Crystal  Space group  Method  Remark  E_f [eV atom⁻¹]
GaGe2BiSe5  P3m1  LDA  doubtful: it includes the strain energy of another functional's geometry  -0.3
Sc3AuN  Pm-3m  LDA  -  -1.4